| compound | symmetry | method | remark | excess enthalpy over a mechanical mixture of Cmme GeSi₃ and Cmme CSi₃ [meV atom⁻¹] |
|---|---|---|---|---|
| GeCSi₆ | Cmm2 | HSE06 | doubtful: it includes the strain energy of another functional's geometry | -98.36 |